First-principles data

formula, system, method, remark, "log10 of the reactive sticking probability at 300 °C, assuming no blocking by the layer"
"bond-breaking step BH3* → BH2* + H* on bromine-precovered molybdenum (110), 6.2 Br nm⁻²", 1.12 nm² cell, harmonic transition-state theory on optB88-vdW//rev-vdW-DF2, the same calculation in rev-vdW-DF2 missed its lab check on clean surfaces' barriers; any barrier to entering the layer is left out, 0.0
"bond-breaking step N2H4* → NH2NH* + H* on oxygen-precovered ruthenium (0001), 11.8 O nm⁻²", 1.02 nm² cell, harmonic transition-state theory on optB88-vdW//rev-vdW-DF2, the same calculation in rev-vdW-DF2 missed its lab check on clean surfaces' barriers; any barrier to entering the layer is left out, -3.1